DFT results

Within r²SCAN+rVV10, the reaction TiBr4 → TiBr3* + Br* at a full inhibitor layer of butanethiol (bound by BuSH → C4H9S* + ½ H2; 5.6 per nm²), less one molecule per cell, on bare TiN(100) surface (supercell area of 1.78 nm²) (remark: an unconfirmed saddle; the inhibitors move aside, over an unknown barrier; the reference layer relaxed to a lower form) is found to have a d_short(Ti-Br) of the reacting pairs at the TS of 3.24 Å, a longer active Ti-Br distance in the transition state of 3.49 Å and a transition-state Ti–N distance (reacting atoms) of 2.27 Å.